DFT results

* orthorhombic Ga2AlN3 (space group #44), +1% biaxial strain in the (001) plane: r2SCAN E(ε) − E(0) 1.833 meV/atom, ⟨σ∥⟩ (tension positive) 2.742 GPa
* monoclinic YPb2SbO6 (space group #12), +3% shear strain between [001] and [010]: r2SCAN E(ε) − E(0) 2.701 meV/atom, τ_shear 2.020 GPa